Simulation summary

Q: What does HSE give for an Y dopant on a Zr site neighboring interstitial H in zircon-type O4SiZr (q = -1, S = 1/2, approximately C1 symmetry) (remark: this charge is never the stable one)?
A: The net spin on all the H atoms is 0.02 electrons, the net spin on all the O atoms is 0.21 electrons, the net spin on all the Si atoms is 0.02 electrons, the net spin on all the Y atoms is 0.00 electrons and the net spin on all the Zr atoms is 0.75 electrons.

Task: estimate the PBEsol on HSE06 geometries result for Na on Mg's site next to interstitial H in MgO (Fm-3m) (charge -1, spin 1/2, about C3v symmetry) (remark: this charge is never the stable one).
Answer: net spin on all the H atoms 0.48 electrons, net spin on all the Mg atoms 0.05 electrons, net spin on all the Na atoms 0.00 electrons and net spin on all the O atoms 0.47 electrons